Simulation summary

A (001)-oriented film of Mg2ZnO3 (parent-cubic {100} orientation, thickness of about 13 Å, with replacement of the outermost zinc by copper) was studied in HLE17, where its electronic density of states near the Fermi level (within about 0.2 eV) equals 0.383 states/eV per atom. The (001) face of Ta6RhPt5 [Immm, #71] (11.8 Å slab) was studied in DFT-PBEsol, where its electronic density of states near the Fermi level (within about 0.2 eV) equals 0.838 states/eV per atom. Within DFT-PBEsol, a neutral vacancy on the Fe sublattice (site 1 of 4) in ordered W0.25Mo0.75Fe2 [P3m1, #156] (36-atom supercell, elemental reference states) (remark: doubtful) is found to have a defect formation enthalpy ΔH_f of 2.57 eV. The (110) face of Cs2MnBr6 [Fm-3m, #225] (11.2 Å slab) was studied in r2SCAN+rVV10, where its computed VBM–CBM gap equals 0.70 eV. Within DFT-PBEsol, the (100) surface of Ca3Cu4Ga4 [I-43m] (11.2 Å film) is found to have an electronic density of states near the Fermi level (within about 0.2 eV) of 0.670 states/eV per atom. Within LAK, Ba3Sr3SnGeO2 [R-3m, #166] is found to have a formation energy from the elements of -1.51 eV/atom. Within OFR2, In3GaPSb3 [Cm, #8] (remark: doubtful: it includes the strain energy of another functional's geometry) is found to have a formation energy from the elements of -0.20 eV/atom. Within DFT-PBEsol, ZrTaCo3Ni [R3m] (remark: doubtful: the average over energy may be far from the value at the Fermi level itself, and can even change the other way) is found to have an electronic density of states near the Fermi level (within about 0.4 eV) of 1.294 states/eV per atom. A sheet of TaMoS2Se2 [P2/m] (2 layers) was studied in r2SCAN+D3(BJ), where its work function Φ equals 5.62 eV. Within DFT-HSE06, the (11-20) face of Sc2SbS [R3m, #160] (7.4 Å slab) (remark: doubtful: it includes the strain energy of another functional's geometry) is found to have a specific surface energy of 0.92 J/m². Ta9As2Te16 [P1, #1] (middle dopant pair) was studied in rMS-RPBEl, where its electronic density of states near the Fermi level (within about 0.4 eV) equals 0.369 states/eV per atom. MoAl5 [R32, #155] was studied in PBEsol+DMFT, where its largest screened d-shell local moment in the paramagnetic phase equals 0.059 μB, its highest instantaneous on-site magnetic moment of the d electrons equals 1.722 μB and its quasiparticle mass enhancement factor m*/m_b equals 1.047. The (010) surface of KNa2P [Pmmn] (9.6 Å film) was studied in r2SCAN+D3(BJ), where its EA equals 1.86 eV. The (110) face of Ti4Fe5Ga [P4/mmm, #123] (4.1 Å slab) was studied in r2SCAN+rVV10 (remark: doubtful: it includes the strain energy of another functional's geometry), where its specific surface energy equals 2.16 J/m². Within PET-OMAD-S (machine-learned potential), a neutral vacancy on the Ge sublattice (site 2 of 7) in Sn4Si4CGe7 [Pm, #6] (32-atom supercell, elemental reference states) is found to have a defect formation enthalpy ΔH_f of 1.90 eV. Hf2ZrPt2Se10 [Cm, #8] was studied in TASK, where its computed VBM–CBM gap equals 0.98 eV.